Simulation summary

CaAlGeH (P3m1, No. 156), gap: HSE06, wavelength: 589, thickness: 500; r²SCAN+rVV10 with independent particles and HSE06's gap, at long wavelengths; long-wave refractive index by independent particles 3.43; long-wave birefringence by independent particles 0.262